Computed values

| Crystal | Symmetry | System | Functional | Result |
|---|---|---|---|---|
| rhombohedral Co2Hf2N5Nb | R-3m, #166 | - | r²SCAN | ΔH_f -1.0 eV per atom |
| monoclinic LaO5RuSi | C2/c, #15 | - | HSE | largest atomic magnetic moment 0.54 μ_B; μ_0M_s 0.00 T; energy gain of the FM state over the most stable alternative spin configuration -115 meV per magnetic atom |
| orthorhombic Cu3Sb4Ti3 | Cmcm, #63 | - | r2SCAN+rVV10 | largest atomic magnetic moment 0.52 μ_B; μ_0M_s 0.00 T; magnitude of the spin polarization at the Fermi level 0.00 %; energy gain of the FM state over the most stable alternative spin configuration -5 meV per magnetic atom |
| triclinic Al2S4Te | P-1, #2 | - | r2SCAN+rVV10 | magnetization M 0.0 Bohr magnetons per atom |
| tetragonal BaSe3 | P-42_1m, #113 | (101) facet | r²SCAN | surface energy 0.3 J/m2 |
| rhombohedral N2SiZn | R-3m, #166 | - | r²SCAN | volume 9 Å^3/atom |
| rhombohedral O24Ti15Y | R-3, #148 | - | r2SCAN+U | largest atomic magnetic moment 0.74 μ_B; μ_0M_s 0.39 T; energy gain of the FM state over the most stable alternative spin configuration 3 meV per magnetic atom |
| AuInTe2 | P42/mbc | - | HSE | calculated band-gap energy 0.3 eV |
| orthorhombic Co3NiPt5 | Cmcm, #63 | (001) facet | r²SCAN | surface energy 2.2 J/m2 |
| tetragonal ordered In0.75Al0.25Bi | P-42m, #111 | - | r2SCAN+rVV10 | volume 30 Å^3/atom |
| monoclinic Fe2S4Zn | Pc, #7 | - | r²SCAN | largest atomic magnetic moment 3.41 μ_B; μ_0M_s 0.00 T; energy gain of the FM state over the most stable alternative spin configuration -496 meV per magnetic atom |
| orthorhombic CuLa2O6Ti | Pca2_1, #29 | - | HSE | calculated minimum vertical gap between the valence and conduction bands 3.27 eV; density 6.23 g/cm^3; energy relative to competing phases 110 meV atom⁻¹ |